DFT results

crystal; case; method; avg. NN distance r_NN [Å]; height difference Δz between the highest and lowest atoms [Å]; distance from a substituted site to the nearest host atom in the film [Å]
Au2Cu3Al2; (001) film, thickness: approx. 13 Å, indexing: ordered cell, substitution: Si for outermost Al; PBEsol; 2.519; 10.89; 2.422